First-principles data

According to DFT-r2SCAN, the Ca2NiAl3(0001) surface (P6_3/mmc, no. 194) (outermost layer Ca, subsurface 3 Al) has an E_vac − EF of 1.6 eV.

According to DFT-r2SCAN, the (110) surface of Ru2Ge3 (Pbcn) (ending in Ge over Ge and 2 Ru) has an E_vac − EF of 4.6 eV.

At the DFT-r2SCAN level, the Sc2Pt2In(201) surface (P4/mbm, no. 127) (outermost layer Pt, subsurface Sc) shows an E_vac − EF of 3.9 eV.

According to DFT-r2SCAN, the (101) surface of LuCr4Al8 (I4/mmm) (ending in half a plane of Al over LuCr2Al2) has an E_vac − EF of 4.1 eV.

At the DFT-r2SCAN level, the (211) surface of Sr3Ru4Ga4 (I-43m) (ending in SrRuGa over 2 Ru) shows an E_vac − EF of 3.3 eV.

According to DFT-r2SCAN, the (0001) surface of C14 ZrAl2 (P63/mmc) (ending in 3 Al over Zr) has an E_vac − EF of 4.3 eV.

According to DFT-r2SCAN, the SrAu2Si2(001) surface (I4/mmm, no. 139) (outermost layer a half-occupied layer of Sr, subsurface Si) has an E_vac − EF of 2.5 eV.

At the DFT-r2SCAN level, the (10-10) surface of ErPdZn (P-62m) (ending in ErPdZn over Zn) shows an E_vac − EF of 3.5 eV.